## Ti7AgGa2 in P4/mmm, no. 123, (100) surface
DFT-PBEsol results
surface energy: 2.01 J/m2

## trirutile zinc tantalate
DFT-HSE06 results
formation energy: -2.64 eV/atom

## Zn5Si28P4 in P2/m, no. 10
r2SCAN+rVV10 results
formation energy: -0.01 eV/atom

## CaPdO3 in Pnma
the study of doping limits (r2SCAN, against HSE06's band edges) results
p-type doping limit above the valence-band top: 0.52 eV
n-type doping limit below the conduction-band bottom: -0.83 eV

## Ag2ZnCl4 in Fd-3m, no. 227, ion: Mn2+
r2SCAN+U, scaled to measurement results
energy of Mn²⁺'s emission from r2SCAN+U: 2.49 eV

## Y2HfGeN2 in P63/mmc, no. 194
DFT-r2SCAN results
shear modulus: 92 GPa
Young's modulus: 229 GPa

## niobium dioxide bromide (NbO2Br) in Pnma, no. 62
r2SCAN+rVV10 results
bulk modulus: 47 GPa

## Co3Mn4O14 in R3
r2SCAN+U+rVV10 results
remark: the magnetic order is undecided
largest atomic moment: 2.67 μB
magnetisation: 0.71 T
lead of parallel spins over the best other order: 0.0 meV per magnetic atom

## Si2AsPCl2 in P3, no. 143
DFT-r2SCAN results
density: 2.24 g/cm³
energy above competing phases: 43 meV/atom
cohesive energy: 3.68 eV/atom

## Ba3SiTe3Se2 in P4212, no. 90
SCAN results
net magnetic moment: 0.00 μB/atom

## BaRh2Sb2 in C2/c, no. 15
r2SCAN+rVV10, at 300 K with vibrations results
volume at 300 K with vibrations by r2SCAN: 24.84 Å³ per atom

## potassium trichlorocuprate(I) (K2CuCl3) in Pnma, no. 62
DFT-HSE06 results
theoretical band gap: 4.07 eV

## CuPS3 in P42/mnm, no. 136, nonmagnetic calculation
DFT-r2SCAN results
formation energy: -0.31 eV/atom

## LiLaCuAl in F-43m, no. 216
DFT-r2SCAN results
bulk modulus: 63 GPa

## KLiPt4Al8 in R-3m, no. 166, compare: mixture
RPBE results
volume in RPBE: 19.23 Å³ per atom
formation energy in RPBE: -0.759 eV per atom

## HgSn8Se8 in P213, no. 198, nonmagnetic calculation
r2SCAN+rVV10 results
volume: 29.1 Å³/atom

## TlMg7RhSn15O40 in Pm
DFT-HSE06 results
net magnetic moment: 0.00 μB/atom

## MgIn6Ti(BO3)8 in R-3, no. 148
DFT-r2SCAN results
shear modulus: 79 GPa
Young's modulus: 205 GPa

## Cs4Mn15S21 in C2/m, no. 12, elements: metals
DFT-r2SCAN results
energy of the cheapest swap of two unlike atoms: 1.20 eV

## Ca8Ni3Au5 in Cmm2, no. 35, (001) surface, sites: 2
the study of adsorption in the RPA (on RPBE's orbitals and structures) results
energy of CO on one atom less that at its best other site, in the RPA: 0.06 eV

## In2SCl4 in P-1, no. 2
r2SCAN+rVV10 results
net magnetic moment: 0.00 μB/atom

## Cu4TiTe4 in P-43m
r2SCANh results
formation energy: -0.40 eV/atom

## Pb4SeS3 in Pm-3m
r2SCAN+rVV10 results
net magnetic moment: 0.00 μB/atom

## Y3BiO6 in Ia-3, no. 206
DFT-PBEsol results
net magnetic moment: 0.00 μB/atom